First-principles data

DFT-PBE run on VHI in No. 194 finished: heat of formation = 0.11 eV per atom
r2SCAN+rVV10 run on PtNiSTe in No. 160 (remark: doubtful: it includes the strain energy of another functional's geometry) finished: heat of formation = -0.17 eV per atom
DFT-PBE run on zinc(II) oxide in No. 216, -2% biaxial strain in the (111) plane finished: length of lattice vector a = 4.583 Å, volumetric mass density = 5.619 g/cm³, ⟨dNN⟩ = 1.985 Å, shortest O nearest-neighbour distance = 1.985 Å, longest center-to-vertex distance in the O coordination polyhedron = 1.987 Å, strain perpendicular to the (111) plane = 1.656 % [experiment: unstrained ZnO (zinc-blende, F-43m): a = 4.47 Å; unstrained ZnO (zincite, P63mc): density = 5.66 g/cm³ (293 K)]
GFN1-xTB (tight binding) run on ordered WS1.5Se0.5 in No. 156 finished: volume = 17.4 Å³ per atom
PBE0@PBE run on ordered InGa0.5Al0.5O3 in No. 146 finished: theoretical energy band gap = 4.11 eV
GW (G₀W₀@PBE) run on ordered AlAs0.5Sb0.5 in No. 156, -1% biaxial strain in the (0001) plane finished: theoretical energy band gap = 0.94 eV
rev-vdW-DF2 run on PbSnS2 in No. 8 finished: minimum distance from Pb to any other atom = 2.940 Å
WC run on thortveitite-type YDS finished: theoretical minimum vertical band gap = 4.766 eV
MACE-MPA-0 (machine-learned potential) run on ordered Mg0.5Cd0.25Zn0.25O in No. 156, P3m1 order with 30% unlike pairs finished: relative energy vs. the P3m1 ordering with 40% heteroatomic pairs = 4.462 meV per atom
GW (G₀W₀@PBEsol) run on ordered Hf0.25Zr0.5Ti0.25O2 in No. 82 finished: theoretical minimum vertical band gap = 5.404 eV
DFT (r2SCAN) run on ordered Mg0.25Cd0.75S0.375Se0.625 in No. 8, +2% biaxial strain in the (001) plane, other dimensions held finished: theoretical minimum vertical band gap = 1.332 eV
PET-OMat-S (machine-learned potential) run on Rb2WO4 in Fd-3m finished: bulk modulus = 33 GPa
DFT-PBEsol run on Mn3Pt3SbP2 in No. 174 finished: DOS within ~0.2 eV of EF = 0.497 states/eV per atom, spin polarization P close to the Fermi level = 3.13 %, highest spin moment of any atom = 3.589 Bohr magnetons
DFT-PBE run on Mg2Zn3O5 in R3m, -1.6% biaxial strain in the (0001) plane finished: length of lattice vector a = 3.217 Å, unit-cell parameter c = 40.38 Å, volumetric mass density = 4.471 g/cm³, ⟨dNN⟩ = 1.984 Å, shortest Mg nearest-neighbour distance = 1.968 Å, longest center-to-vertex distance in the Mg coordination polyhedron = 1.990 Å
MACE-MPA-0 (machine-learned potential) run on Ni3Sn2Bi2 in No. 8 finished: volume = 19.9 Å³ per atom
PBE+D3(BJ) run on GeSSe in No. 164, +1.5% biaxial strain in the (0001) plane, other dimensions held finished: DOS within ~0.2 eV of EF = 0.196 states/eV per atom, strain energy Es = 4.203 meV per atom, mean in-plane stress (negative in compression) = 2.413 GPa